Computed values

r²SCAN run on O₂₂Ti₁₃ (P1̄) finished: shear modulus = 82 GPa, Young's modulus = 216 GPa
r²SCAN run on gehlenite Al₂Ca₂O₇Si finished: shear modulus = 59 GPa, Young's modulus = 150 GPa
r²SCAN run on BaDy₂Te₄ (Pnma) finished: shear modulus = 22 GPa, Young's modulus = 57 GPa
r²SCAN+rVV10 run on CsTaI6 (C2/c) finished: shear modulus = 8 GPa, Young's modulus = 21 GPa
r²SCAN+rVV10 run on In₃₁OsS₃₂Te₁₆ (Cm) finished: shear modulus = 13 GPa, Young's modulus = 32 GPa
r²SCAN run on In₂Pd₅Pt₅ (C2/m) finished: shear modulus = 54 GPa, Young's modulus = 148 GPa
r²SCAN run on Sc3Ir2Cu (P-3m1) finished: shear modulus = 56 GPa, Young's modulus = 149 GPa
r²SCAN+rVV10 run on HgS₃Zn₂ (Fdd2) finished: shear modulus = 26 GPa, Young's modulus = 70 GPa
r²SCAN run on ZrTa5C5 (C2/m) finished: shear modulus = 179 GPa, Young's modulus = 445 GPa
r²SCAN run on Ag₃Au₃Li (Cmmm) finished: shear modulus = 30 GPa, Young's modulus = 83 GPa
r²SCAN+rVV10 run on La5AsSe4 (I4/mmm) finished: shear modulus = 38 GPa, Young's modulus = 98 GPa
r²SCAN run on LaMnSi (P4/nmm) finished: shear modulus = 41 GPa, Young's modulus = 100 GPa
r²SCAN run on La2Ni4GaSi3 (P-4m2) finished: shear modulus = 52 GPa, Young's modulus = 136 GPa
r²SCAN+rVV10 run on Rb₄Te₄Zr (P4₂/nmc) finished: shear modulus = 5 GPa, Young's modulus = 14 GPa
r²SCAN run on Al₄Co₃Mn (I4/mmm) finished: shear modulus = 105 GPa, Young's modulus = 248 GPa
PBEsol run on B₂Ti₂Zn (Cmmm) finished: shear modulus = 152 GPa, Young's modulus = 357 GPa